Calculated properties

Q: What does r²SCAN give for V4CrRu (Cmmm)?
A: The ΔE_f is -0.23 eV per atom.

Task: estimate the r²SCAN result for La2MgO4 (Cmce).
Answer: ΔE_f -3.44 eV per atom